Simulation summary

* CsCl-type PdYb, (221) facet: DFT (r2SCAN) surface energy σ 1.08 J/m2